Calculated properties

Formula & Space group & System & Functional & Remark & ¹⁷⁷Hf Fermi contact hyperfine interaction [MHz] & Dipolar ¹⁷⁷Hf hyperfine coupling constant T (A∥ = a_iso + 2T) [MHz] \\
\hline
HfO2 & Pca21 & Si on Hf's site, charge +1, spin 1/2, about C1 symmetry, nucleus: Hf with 7 O at 2.04 to 2.32 Å, 3.54 Å from the atom with the most spin & DD-PBE0 on HSE06 geometries & the electron may be partly the host's own; the isotropic part lacks core polarization & -5.20 & 0.16 \\